Calculated properties

crystal	symmetry	case	functional	calculated minimum vertical band gap [eV]
ScInTe3	Cmc21	-	evGW0@r²SCAN	1.677
AgPbOBr	P4/nmm	1 GPa	DD-RSH-CAM	1.986
Ba2HfSTe2Se	Immm	-	B3PW91	1.225
CsKTeF6	P312	+3.6% shear strain between [0001] and [11-20]	SCAN	4.519
Mg7Se5Te2	R3m	+2% uniaxial strain along [11-20], other dimensions held	PBEsol	1.423
C8H6O2	P21/c	-	HSE06+D3(BJ)	3.846
SrCF	C2/m	-3% biaxial strain parallel to (001)	evGW0@r²SCAN	6.927
MgHg5S6	R32	on the lattice of MgHg5Se6	HSE06	0.647